At the LDA level, substitutional bismuth on the tin site in MgSnP2O8 (C2/m, monoclinic) (1 out of 4) shows a net spin magnetization integrated over the cell of 0.976 Bohr magnetons and a largest local magnetic moment (spin contribution) of 0.191 Bohr magnetons.

According to r2SCAN+D3(BJ)-ATM, a neutral lithium-on-aluminum antisite defect in LiZn2AlO4 (I-42m, tetragonal) (40-atom supercell) has a net spin magnetization integrated over the cell of 2 Bohr magnetons and a largest local magnetic moment (spin contribution) of 0.265 Bohr magnetons.

At the r2SCAN+D3(BJ) level, Cu substituting for Zn (site 4 of 6) in Zn6S3Se2Te (P3m1) (1 in 18) (remark: doubtful) shows a net spin magnetization integrated over the cell of 0.363 Bohr magnetons and a largest local magnetic moment (spin contribution) of 0.141 Bohr magnetons.

According to PBEsol, substitutional gallium on the manganese site in K6MnTe4 (P63mc, hexagonal) (1 out of 4) (remark: doubtful: the moment doesn't fit the electron count, so bands are partly filled on this k-mesh) has a net spin magnetization integrated over the cell of 14.5 Bohr magnetons and a largest local magnetic moment (spin contribution) of 4.278 Bohr magnetons.

At the PBEsol level, Pd substituting for Fe in FeIr3 (P4/mmm) (1 in 8) (remark: doubtful) shows a net spin magnetization integrated over the cell of 1.18 Bohr magnetons.

According to r²SCAN, a neutral Na-on-Pd antisite in NaLuPd6O8 (Pm-3) (32-atom cell) (remark: doubtful: the moment doesn't fit the electron count, so bands are partly filled on this k-mesh) has a net spin magnetization integrated over the cell of 0.565 Bohr magnetons and a largest local magnetic moment (spin contribution) of 0.062 Bohr magnetons.

At the LDA level, Br substituting for S (site 2 of 3) in SnGeS3 (P21/c) (1 in 24) shows a net spin magnetization integrated over the cell of 1 Bohr magnetons and a largest local magnetic moment (spin contribution) of 0.365 Bohr magnetons.

According to AM05, a neutral arsenic self-interstitial in Al7As6Sb (R3m, rhombohedral) (42-atom supercell) (remark: doubtful: the moment doesn't fit the electron count, so bands are partly filled on this k-mesh) has a net spin magnetization integrated over the cell of 0.875 Bohr magnetons and a largest local magnetic moment (spin contribution) of 0.438 Bohr magnetons.

At the r2SCAN+rVV10 level, substitutional rhodium on the cobalt site in MgLa2CoO6 (R-3, rhombohedral) (1 out of 4) shows a net spin magnetization integrated over the cell of 4 Bohr magnetons and a largest local magnetic moment (spin contribution) of 0.751 Bohr magnetons.

According to mBJ, substitutional sulfur on the chlorine site in Cu2Te2O5Cl2 (P-4, tetragonal) (doped with 25% sulfur) (remark: not the ground state) has a net spin magnetization integrated over the cell of 2.999 Bohr magnetons and a largest local magnetic moment (spin contribution) of 0.742 Bohr magnetons.

According to r²SCAN, a neutral potassium self-interstitial in KFeMo2O8 (P-3m1, trigonal) (36-atom supercell) has a net spin magnetization integrated over the cell of 14 Bohr magnetons and a largest local magnetic moment (spin contribution) of 3.919 Bohr magnetons.

According to r²SCAN, a neutral cobalt-on-titanium antisite defect (site 3 of 3) in Ti3TaCoAl5 (P4mm, tetragonal) (40-atom supercell) (remark: doubtful) has a net spin magnetization integrated over the cell of 4.6 Bohr magnetons.

According to BEEF-vdW, a neutral Al vacancy (next to 5 Al, 8 Fe and 1 Ta) in TaFe4Al3 (P4/mmm) (32-atom cell) (remark: doubtful) has a net spin magnetization integrated over the cell of 9.946 Bohr magnetons.

According to LDA+U, substitutional vanadium on the bismuth site (3-fold site) in laitakarite (Bi4Se3) (1 out of 16) (remark: doubtful: the moment doesn't fit the electron count, so bands are partly filled on this k-mesh) has a net spin magnetization integrated over the cell of 3.771 Bohr magnetons and a largest local magnetic moment (spin contribution) of 2.870 Bohr magnetons.

According to r²SCAN, substitutional tin on the arsenic site (site 2 of 2) in Ti3Ni4As4 (I-42m, tetragonal) (1 out of 12) has a net spin magnetization integrated over the cell of 0.994 Bohr magnetons and a largest local magnetic moment (spin contribution) of 0.194 Bohr magnetons.

At the r²SCAN level, substitutional cadmium on the gallium site in rock-salt gallium nitride (Fm-3m, cubic) (1 out of 27) (remark: doubtful) shows a net spin magnetization integrated over the cell of 0.556 Bohr magnetons and a largest local magnetic moment (spin contribution) of 0.048 Bohr magnetons.

According to LDA, substitutional tin on the gallium site in AgGa2AsSe2 (I-4m2, tetragonal) (1 out of 10) (remark: doubtful: the moment doesn't fit the electron count, so bands are partly filled on this k-mesh) has a net spin magnetization integrated over the cell of 0.623 Bohr magnetons and a largest local magnetic moment (spin contribution) of 0.076 Bohr magnetons.

According to optB86b-vdW, a neutral vacant hydrogen site (site 1 of 4) in Cs2NH5 (Cm, monoclinic) (32-atom supercell) has a net spin magnetization integrated over the cell of 1 Bohr magnetons and a largest local magnetic moment (spin contribution) of 0.025 Bohr magnetons.

At the OFR2 level, Nb substituting for W (site 2 of 3) in W3MoSe3Te5 (Cm) (1 in 6) (remark: doubtful: the moment doesn't fit the electron count, so bands are partly filled on this k-mesh) shows a net spin magnetization integrated over the cell of 0.746 Bohr magnetons and a largest local magnetic moment (spin contribution) of 0.144 Bohr magnetons.

At the GAM level, a neutral zirconium-on-sodium antisite defect in sodium hexafluorozirconate (P-31m, trigonal) (27-atom supercell) shows a net spin magnetization integrated over the cell of 3 Bohr magnetons and a largest local magnetic moment (spin contribution) of 1.166 Bohr magnetons.

At the r²SCAN level, H substituting for O in scheelite-type SrMoO4 (I41/a) (2.5% H) shows a net spin magnetization integrated over the cell of 1 Bohr magnetons.

At the r2SCAN+D3(BJ) level, a neutral indium-on-sulfur antisite defect in InGa3Te3S (P3m1, trigonal) (32-atom supercell) (remark: doubtful: the moment doesn't fit the electron count, so bands are partly filled on this k-mesh) shows a net spin magnetization integrated over the cell of 0.778 Bohr magnetons and a largest local magnetic moment (spin contribution) of 0.130 Bohr magnetons.

According to GAM, substitutional arsenic on the selenium site (next to 1 Cd and 3 Hg) in Cd2HgSSe2 (P3m1, trigonal) (1 out of 8) (remark: doubtful: the moment doesn't fit the electron count, so bands are partly filled on this k-mesh) has a net spin magnetization integrated over the cell of 0.555 Bohr magnetons and a largest local magnetic moment (spin contribution) of 0.108 Bohr magnetons.

At the r²SCAN level, substitutional potassium on the lithium site (6-fold site) in Li2CrCl4 (C2/c, monoclinic) (1 out of 8) (remark: not the ground state) shows a net spin magnetization integrated over the cell of 16 Bohr magnetons and a largest local magnetic moment (spin contribution) of 3.609 Bohr magnetons.